First-principles data

Q: What does LDA give for wurtzite ZnS with 8.33% Mg on the cation sublattice (stress-free, one quasi-random Zn44Mg4S48 cell, single domain) (remark: not checked against measurements)?
A: The d33 is 2.7 pm/V, the d31 is -1.6 pm/V, the d15 is -4.3 pm/V and the d33,f of a substrate-clamped film along the c axis is 1.57 pm/V.

Q: What does PBEsol give for w-GaN:Sc with Sc at 41.7% of cation sites, filling adjacent (0001) cation layers successively (stress-free, Ga28Sc20N48 cell, single domain) (remark: the same calculation in r2SCAN+rVV10 missed its lab check)?
A: The d33 is 7.2 pm/V, the d31 is -3.1 pm/V, the d15 is -5.7 pm/V and the d33,f of a substrate-clamped film along the c axis is 4.36 pm/V.